First-principles data

transition-state theory on r²SCAN+rVV10 with PBEsol's prefactor predicts that a single Rh adatom at an A step (with a square microfacet), with Sn in every second site of its edge, of Rh(111) (remark: this method missed its lab check on barriers; the slab's magnetism may be an artefact; the added element's arrangement is assumed; the prefactor is assumed, and may be tenfold off) has a k_terrace per path for hopping (T = 25 °C) of 9.7e+10 s⁻¹ and a k_terrace per path for hopping (T = 100 °C) of 2e+11 s⁻¹.